Simulation summary

Task: estimate the DFT (r2SCAN) result for phosphorus on Mo sites in the tetragonal MoSi2(110) / Ti-terminated TiN(111) coincidence interface (one solute atom per 0.71 nm², matched at 4:9 surface cells, rotated by 0.1°, TiN strained by 0.9% and 0.6%) (remark: this method missed its lab check; an idealized interface, with no sites tried inside the TiN; the conductor would break within itself first).
Answer: free-surface minus interface segregation energy per solute atom (Rice-Wang, negative = embrittling), with the solute on the MoSi2 fracture surface -0.50 eV and areal change in work of separation caused by the solute (negative if embrittling), solute on the MoSi2 fracture surface -0.11 J m⁻²

Task: estimate the DFT-PBEsol result for Cl substituting for Mo at the coincidence interface of tetragonal MoSi2(110) with Ti(0001) (one solute atom per 0.71 nm², matched at 4:9 surface cells, rotated by 0.1°, Ti strained by 2.8% and 2.5%) (remark: the same calculation in r2SCAN missed its lab check; an idealized interface, with no sites tried inside the Ti; the conductor would break within itself first).
Answer: free-surface minus interface segregation energy per solute atom (Rice-Wang, negative = embrittling), with the solute on the MoSi2 fracture surface -2.16 eV